Computed values

Within r²SCAN+rVV10, a 5-layer stack of BN in Ab Bc Ca Ab Bc stacking (stacking sequence read from the bottom up, capital letters denote anions) (remark: not checked against measurements) is found to have an average electrostatic potential at the atoms of layer 2 relative to those of layer 1 (layers numbered from the bottom) of 143.3 mV, a charge transfer (CT) in electrons from lower layer 1 to upper layer 2 of -3.27 ×10¹² cm⁻², an average electrostatic potential at the atoms of layer 3 relative to those of layer 2 (layers numbered from the bottom) of 126.1 mV, a charge transfer (CT) in electrons from lower layer 2 to upper layer 3 of -3.21 ×10¹² cm⁻², an average electrostatic potential at the atoms of layer 4 relative to those of layer 3 (layers numbered from the bottom) of 122.5 mV and a charge transfer (CT) in electrons from lower layer 3 to upper layer 4 of -3.20 ×10¹² cm⁻².
AbA/BcB/AbA/BaB/AbA-stacked 5-layer WSe2 (stacking sequence read from the bottom up, capital letters denote anions) was studied in rev-vdW-DF2 (remark: not checked against measurements), where its average electrostatic potential at the atoms of layer 2 relative to those of layer 1 (layers numbered from the bottom) equals -40.7 mV, its average electrostatic potential at the atoms of layer 3 relative to those of layer 2 (layers numbered from the bottom) equals 50.5 mV, its average electrostatic potential at the atoms of layer 4 relative to those of layer 3 (layers numbered from the bottom) equals 0.5 mV and its average electrostatic potential at the atoms of layer 5 relative to those of layer 4 (layers numbered from the bottom) equals -9.7 mV.